Relaxed structures from a DFT study of the P vacancy at the In core of the Lomer edge dislocation in InP (F-43m)

They can include metastable forms and reference structures, such as a clean host or a free molecule. Learned potentials proposed many of the starting structures, and made any amorphous part.

The defect in the dipole's cell (In280P279, charge -1), relaxed in r2SCAN:
559
Lattice="20.6708 -20.9767 -2.0937 20.6722 20.9767 2.0832 0 0 16.707" pbc="T T T"
P 10.962 -5.486 -0.052
P 6.989 -5.376 -0.065
In 20.712 -18.764 -0.009
P 22.874 -17.265 -0.012
P 18.745 -17.2 -0.007
In 21.265 -12.768 -0.006
In 25.4 -12.802 -0.008
In 17.2 -12.645 -0.006
In 13.129 -12.458 -0.006
P 27.552 -11.35 -0.009
P 23.348 -11.26 -0.007
P 19.277 -11.201 -0.007
P 11.02 -11.104 -0.005
P 15.221 -11.095 -0.006
In 8.942 -6.941 0.03
In 13.038 -6.878 -0.032
In 17.169 -6.83 -0.007
In 21.188 -6.736 -0.008
In 25.356 -6.729 -0.008
In 29.591 -6.655 -0.008
In 33.805 -6.653 -0.008
P 15.082 -5.433 -0.001
P 19.101 -5.223 -0.009
P 23.223 -5.222 -0.008
P 27.414 -5.176 -0.007
P 35.984 -5.174 -0.011
P 31.698 -5.072 -0.008
In 12.461 -1.3 -0.029
In 5.723 -0.867 0
In 1.585 -0.768 -0.002
In 16.312 -0.842 0.001
In 20.465 -0.766 -0.005
In 24.68 -0.736 -0.006
In 28.951 -0.654 -0.009
In 34.443 -0.654 -0.009
In 38.715 -0.735 -0.012
In 9.726 -1.11 0.192
P 20.236 -20.202 2.082
In 23.129 -15.787 2.078
In 19.011 -15.736 2.081
P 25.287 -14.32 2.076
P 21.119 -14.245 2.08
P 17.115 -14.081 2.081
In 19.287 -9.753 2.081
In 23.364 -9.756 2.081
In 27.549 -9.798 2.08
In 11.026 -9.707 2.086
In 15.193 -9.677 2.073
P 8.92 -8.351 2.101
P 13.096 -8.295 2.06
P 17.257 -8.251 2.081
P 25.449 -8.254 2.08
P 21.305 -8.219 2.079
P 29.619 -8.214 2.08
In 10.994 -4.159 2.083
In 7.033 -4.041 2.07
In 14.972 -4.017 2.087
In 18.89 -3.766 2.084
In 23.01 -3.737 2.082
In 27.265 -3.659 2.081
In 36.124 -3.658 2.079
In 31.696 -3.514 2.08
P 9.049 -2.591 2.117
P 12.94 -2.597 2.098
P 5.25 -2.282 2.093
P 16.775 -2.279 2.086
P 20.868 -2.22 2.083
P 25.038 -2.207 2.083
P 38.349 -2.205 2.077
P 29.359 -2.112 2.08
P 34.029 -2.112 2.079
In 8.52 2.014 2.095
In 13.527 2.008 2.09
In 4.223 2.174 2.084
In 17.827 2.185 2.085
In 22.008 2.212 2.083
In 26.09 2.251 2.082
In 37.304 2.251 2.077
In 29.918 2.747 2.083
In 33.473 2.746 2.077
P 11.022 3.21 2.085
P 6.474 3.602 2.074
P 15.574 3.605 2.079
P 19.85 3.717 2.083
P 23.975 3.773 2.082
P 27.81 4.064 2.083
P 35.582 4.063 2.077
P 31.696 4.463 2.08
In 8.947 8.019 2.087
In 13.103 8.018 2.087
In 17.322 8.175 2.085
In 21.455 8.211 2.083
In 25.51 8.322 2.082
In 29.585 8.515 2.082
P 11.025 9.607 2.086
P 15.168 9.627 2.085
P 19.372 9.719 2.083
P 23.443 9.778 2.082
P 27.487 9.869 2.08
In 21.542 14.247 2.076
In 25.58 14.182 2.054
In 17.372 14.251 2.082
P 19.507 15.759 2.079
P 23.63 15.762 2.073
P 25.47 12.748 4.146
In 20.704 -18.758 4.171
P 22.864 -17.256 4.17
P 18.738 -17.194 4.173
In 21.266 -12.771 4.17
In 25.401 -12.81 4.168
In 17.199 -12.642 4.166
In 13.134 -12.459 4.174
P 27.552 -11.353 4.168
P 23.351 -11.264 4.169
P 19.279 -11.202 4.169
P 11.024 -11.105 4.175
P 15.221 -11.087 4.162
In 8.944 -6.934 4.177
In 13.088 -6.924 4.171
In 17.185 -6.833 4.171
In 21.202 -6.742 4.17
In 25.362 -6.733 4.169
In 29.591 -6.656 4.168
In 33.798 -6.656 4.168
P 11.012 -5.547 4.178
P 6.936 -5.437 4.172
P 15.102 -5.435 4.173
P 19.121 -5.23 4.171
P 23.233 -5.225 4.17
P 27.417 -5.177 4.17
P 35.971 -5.176 4.167
P 31.694 -5.072 4.168
In 9.656 -1.205 4.199
In 12.393 -1.215 4.182
In 1.567 -0.763 4.178
In 5.72 -0.847 4.178
In 16.324 -0.844 4.176
In 20.475 -0.765 4.172
In 24.686 -0.735 4.172
In 28.954 -0.653 4.169
In 34.436 -0.653 4.168
In 38.702 -0.733 4.166
P 7.931 0.622 4.177
P 14.11 0.618 4.175
P 3.758 0.74 4.177
P 18.288 0.741 4.173
P 22.48 0.769 4.172
P 26.688 0.837 4.17
P 36.702 0.839 4.167
P 30.577 1.37 4.172
P 32.811 1.37 4.167
In 11.024 4.813 4.178
In 6.665 5.103 4.171
In 15.387 5.105 4.17
In 19.592 5.194 4.172
In 23.705 5.236 4.17
In 27.697 5.496 4.171
In 35.692 5.497 4.165
In 31.696 5.814 4.169
P 8.924 6.444 4.172
P 13.125 6.444 4.172
P 17.434 6.661 4.171
P 21.602 6.734 4.17
P 25.598 6.89 4.171
P 29.59 7.126 4.17
P 33.799 7.129 4.167
In 11.026 11.174 4.174
In 15.172 11.18 4.173
In 19.358 11.225 4.169
In 23.44 11.239 4.161
In 27.491 11.266 4.171
P 17.273 12.726 4.17
P 13.103 12.763 4.174
P 21.417 12.764 4.165
In 19.703 17.24 4.173
In 23.812 17.209 4.174
P 21.84 18.761 4.172
P 20.236 -20.203 6.259
In 23.128 -15.786 6.261
In 19.007 -15.731 6.262
P 25.286 -14.319 6.262
P 21.119 -14.243 6.261
P 17.113 -14.072 6.26
In 19.294 -9.755 6.258
In 23.369 -9.759 6.258
In 27.551 -9.799 6.256
In 11.021 -9.702 6.262
In 15.213 -9.698 6.261
P 8.918 -8.337 6.263
P 13.116 -8.325 6.262
P 17.265 -8.254 6.26
P 25.452 -8.255 6.258
P 21.311 -8.222 6.258
P 29.619 -8.215 6.256
In 11.02 -4.135 6.263
In 7.052 -4.019 6.262
In 14.983 -4.017 6.261
In 18.9 -3.766 6.26
In 23.016 -3.738 6.259
In 27.268 -3.66 6.258
In 36.119 -3.659 6.255
In 31.695 -3.514 6.257
P 9.069 -2.587 6.261
P 12.967 -2.584 6.261
P 5.251 -2.281 6.263
P 16.788 -2.281 6.261
P 20.877 -2.219 6.26
P 25.042 -2.207 6.26
P 38.344 -2.204 6.254
P 29.36 -2.112 6.257
P 34.026 -2.112 6.257
In 8.512 2.024 6.264
In 13.538 2.017 6.262
In 4.215 2.187 6.264
In 17.833 2.188 6.261
In 22.011 2.214 6.26
In 26.091 2.252 6.259
In 37.3 2.253 6.255
In 29.917 2.749 6.26
In 33.472 2.748 6.255
P 11.024 3.21 6.262
P 6.464 3.614 6.264
P 15.584 3.613 6.261
P 19.855 3.721 6.262
P 23.977 3.775 6.259
P 27.809 4.066 6.261
P 35.58 4.066 6.254
P 31.695 4.464 6.258
In 8.946 8.015 6.262
In 13.103 8.014 6.261
In 17.32 8.172 6.26
In 21.455 8.214 6.256
In 25.504 8.32 6.26
In 29.585 8.519 6.257
P 11.024 9.604 6.262
P 15.167 9.625 6.261
P 19.369 9.718 6.257
P 23.442 9.785 6.251
P 27.482 9.867 6.26
In 25.528 14.14 6.255
In 17.354 14.244 6.261
In 21.512 14.234 6.26
P 23.592 15.745 6.26
P 19.481 15.752 6.261
In 20.711 -18.763 8.349
P 18.744 -17.198 8.349
In 21.264 -12.766 8.349
In 25.399 -12.802 8.347
P 23.349 -11.259 8.349
P 27.552 -11.35 8.346
P 19.277 -11.199 8.349
P 11.024 -11.104 8.35
In 8.944 -6.934 8.348
In 17.185 -6.833 8.349
In 21.202 -6.742 8.348
In 25.362 -6.733 8.346
In 29.591 -6.657 8.345
In 33.798 -6.656 8.345
P 11.012 -5.546 8.348
P 15.102 -5.436 8.35
P 19.121 -5.23 8.349
P 23.233 -5.225 8.347
P 27.417 -5.177 8.347
P 35.971 -5.176 8.344
P 31.694 -5.072 8.345
In 9.655 -1.207 8.323
In 12.392 -1.217 8.339
In 5.72 -0.847 8.348
In 16.323 -0.844 8.347
In 20.475 -0.765 8.348
In 24.686 -0.735 8.348
In 28.953 -0.654 8.346
In 34.436 -0.653 8.346
In 38.702 -0.733 8.343
P 7.932 0.621 8.35
P 14.109 0.618 8.349
P 18.287 0.741 8.348
P 22.48 0.77 8.349
P 26.688 0.837 8.347
P 36.701 0.84 8.345
P 30.577 1.37 8.348
P 32.811 1.369 8.343
In 11.024 4.815 8.346
In 23.703 5.236 8.348
In 27.697 5.499 8.349
In 35.694 5.497 8.344
In 31.695 5.816 8.346
P 21.604 6.742 8.349
P 25.597 6.89 8.349
P 29.59 7.13 8.346
P 33.802 7.128 8.345
In 11.024 11.172 8.35
In 19.348 11.219 8.348
In 23.42 11.22 8.348
In 27.492 11.27 8.346
P 17.264 12.722 8.349
P 25.448 12.722 8.347
P 21.404 12.755 8.348
In 19.698 17.239 8.349
In 23.811 17.209 8.347
P 21.837 18.759 8.348
P 22.874 -17.264 8.351
In 17.198 -12.64 8.352
In 13.134 -12.458 8.35
P 15.22 -11.086 8.36
In 13.087 -6.923 8.353
P 6.936 -5.437 8.352
In 1.567 -0.763 8.352
P 3.758 0.74 8.352
In 6.664 5.105 8.355
In 15.388 5.106 8.352
In 19.594 5.199 8.351
P 8.924 6.445 8.352
P 13.125 6.445 8.351
P 17.435 6.663 8.352
In 15.167 11.177 8.35
P 13.099 12.762 8.35
P 20.252 -20.21 10.439
In 23.13 -15.782 10.435
In 19.011 -15.734 10.437
P 25.286 -14.314 10.435
P 21.119 -14.243 10.437
P 17.115 -14.08 10.437
In 19.286 -9.752 10.438
In 23.363 -9.753 10.437
In 27.55 -9.796 10.434
In 11.026 -9.706 10.439
P 8.92 -8.35 10.424
P 25.449 -8.253 10.436
P 17.256 -8.25 10.441
P 21.304 -8.217 10.439
P 29.619 -8.213 10.434
In 10.993 -4.159 10.443
In 14.974 -4.019 10.436
In 18.89 -3.766 10.436
In 23.01 -3.738 10.435
In 27.266 -3.66 10.435
In 36.124 -3.658 10.432
In 31.696 -3.514 10.434
P 9.048 -2.591 10.407
P 12.941 -2.6 10.423
P 5.251 -2.282 10.433
P 16.776 -2.279 10.436
P 20.869 -2.22 10.436
P 25.038 -2.207 10.437
P 38.349 -2.205 10.432
P 29.359 -2.113 10.434
P 34.029 -2.112 10.435
In 8.519 2.017 10.43
In 13.527 2.009 10.433
In 4.223 2.174 10.444
In 17.827 2.186 10.436
In 22.007 2.213 10.438
In 26.089 2.252 10.436
In 37.304 2.252 10.433
In 29.918 2.748 10.437
In 33.473 2.747 10.431
P 11.021 3.212 10.439
P 15.574 3.606 10.442
P 19.85 3.719 10.438
P 23.975 3.774 10.437
P 27.809 4.065 10.436
P 35.582 4.064 10.432
P 31.696 4.463 10.433
In 8.947 8.019 10.438
In 13.103 8.018 10.438
In 17.321 8.176 10.44
In 21.456 8.215 10.441
In 25.505 8.321 10.437
In 29.585 8.52 10.436
P 11.025 9.607 10.439
P 15.167 9.627 10.441
P 19.371 9.72 10.44
P 23.443 9.786 10.446
P 27.482 9.868 10.434
In 25.528 14.14 10.438
In 17.354 14.244 10.438
In 21.512 14.234 10.437
P 23.592 15.744 10.435
P 19.481 15.752 10.437
In 15.192 -9.676 10.45
P 13.095 -8.294 10.464
In 7.032 -4.042 10.455
P 6.473 3.604 10.452
In 9.734 -1.098 12.32
In 20.713 -18.76 12.524
P 22.875 -17.259 12.523
P 18.745 -17.198 12.525
In 21.265 -12.767 12.525
In 25.4 -12.801 12.523
In 17.2 -12.645 12.525
In 13.129 -12.458 12.529
P 23.348 -11.258 12.525
P 27.553 -11.349 12.522
P 19.277 -11.201 12.525
P 11.02 -11.104 12.529
P 15.221 -11.094 12.528
In 8.942 -6.941 12.495
In 17.168 -6.829 12.53
In 21.187 -6.735 12.527
In 25.356 -6.729 12.524
In 29.592 -6.654 12.522
In 33.805 -6.653 12.523
P 15.081 -5.432 12.527
P 19.101 -5.223 12.53
P 23.223 -5.222 12.526
P 27.414 -5.176 12.525
P 35.984 -5.174 12.522
P 31.698 -5.072 12.522
In 12.467 -1.302 12.549
In 5.725 -0.868 12.526
In 1.585 -0.768 12.532
In 16.314 -0.842 12.521
In 20.466 -0.766 12.524
In 24.68 -0.736 12.525
In 28.951 -0.654 12.523
In 34.443 -0.654 12.523
In 38.715 -0.735 12.52
P 14.085 0.611 12.533
P 3.777 0.728 12.539
P 18.277 0.739 12.527
P 22.472 0.767 12.527
P 26.684 0.836 12.524
P 36.711 0.835 12.522
P 30.578 1.368 12.524
P 32.813 1.367 12.52
In 11.024 4.822 12.522
In 6.665 5.114 12.532
In 15.387 5.11 12.526
In 19.591 5.196 12.527
In 23.705 5.236 12.525
In 27.697 5.496 12.525
In 35.692 5.497 12.52
In 31.696 5.814 12.522
P 13.125 6.448 12.527
P 8.925 6.45 12.528
P 17.435 6.663 12.528
P 21.601 6.735 12.526
P 25.599 6.891 12.526
P 29.59 7.126 12.522
P 33.799 7.129 12.522
In 11.026 11.175 12.527
In 15.172 11.181 12.529
In 19.359 11.226 12.529
In 23.44 11.24 12.536
In 27.491 11.266 12.523
P 17.273 12.726 12.53
P 25.47 12.748 12.547
P 13.103 12.764 12.529
P 21.417 12.765 12.532
In 19.703 17.24 12.525
In 23.812 17.209 12.521
P 21.84 18.761 12.524
In 13.037 -6.876 12.557
P 10.96 -5.483 12.58
P 6.989 -5.378 12.589
P 7.932 0.602 12.556
P 20.252 -20.211 14.608
In 23.13 -15.783 14.611
In 19.011 -15.734 14.613
P 25.286 -14.314 14.61
P 21.119 -14.243 14.612
P 17.115 -14.08 14.612
In 19.287 -9.753 14.613
In 23.363 -9.753 14.613
In 27.55 -9.796 14.611
In 11.005 -9.698 14.616
In 15.2 -9.689 14.615
P 8.92 -8.315 14.616
P 13.099 -8.319 14.615
P 17.256 -8.253 14.614
P 25.449 -8.253 14.612
P 21.304 -8.218 14.613
P 29.619 -8.213 14.61
In 10.523 -3.987 14.619
In 14.851 -4.038 14.617
In 7.591 -3.893 14.615
In 18.82 -3.758 14.614
In 22.982 -3.734 14.612
In 27.256 -3.658 14.612
In 36.155 -3.656 14.609
In 31.702 -3.513 14.611
P 12.718 -2.718 14.615
P 5.567 -2.34 14.617
P 16.665 -2.294 14.615
P 20.82 -2.227 14.613
P 25.019 -2.21 14.613
P 38.404 -2.213 14.608
P 29.355 -2.114 14.61
P 34.049 -2.116 14.61
In 8.542 2.04 14.618
In 13.529 2.022 14.615
In 4.227 2.186 14.618
In 17.826 2.188 14.614
In 22.007 2.213 14.614
In 26.089 2.251 14.612
In 37.305 2.252 14.609
In 29.918 2.746 14.613
In 33.473 2.746 14.608
P 11.029 3.222 14.616
P 6.479 3.609 14.617
P 15.576 3.612 14.615
P 19.85 3.719 14.615
P 23.975 3.773 14.613
P 27.81 4.063 14.613
P 35.582 4.063 14.608
P 31.696 4.462 14.61
In 8.948 8.021 14.616
In 13.103 8.019 14.616
In 17.321 8.175 14.616
In 21.455 8.212 14.614
In 25.51 8.322 14.615
In 29.585 8.516 14.61
P 11.026 9.609 14.616
P 15.168 9.627 14.617
P 19.372 9.719 14.615
P 23.443 9.779 14.615
P 27.487 9.869 14.613
In 21.542 14.248 14.621
In 25.58 14.181 14.64
In 17.372 14.251 14.618
P 19.507 15.76 14.619
P 23.63 15.762 14.622
P 7.931 0.6 16.678
P 14.084 0.61 16.697
P 3.776 0.729 16.697
P 18.276 0.739 16.7
P 22.471 0.766 16.701
P 26.684 0.835 16.7
P 36.711 0.835 16.696
P 30.578 1.368 16.701
P 32.813 1.367 16.696
In 11.024 4.821 16.71
In 6.666 5.114 16.702
In 15.387 5.11 16.704
In 19.592 5.196 16.703
In 23.705 5.236 16.701
In 27.698 5.495 16.701
In 35.693 5.496 16.696
In 31.695 5.813 16.699
P 13.125 6.447 16.704
P 8.926 6.45 16.705
P 17.435 6.663 16.703
P 21.602 6.735 16.702
P 25.599 6.888 16.702
P 29.59 7.127 16.699
P 33.799 7.126 16.698
In 11.026 11.176 16.705
In 15.173 11.181 16.705
In 19.358 11.224 16.703
In 23.434 11.228 16.702
In 27.511 11.274 16.7
P 17.274 12.725 16.703
P 25.466 12.726 16.7
P 13.104 12.764 16.705
P 21.418 12.761 16.702
In 19.785 17.248 16.703
In 24.013 17.216 16.701
P 21.98 18.735 16.701
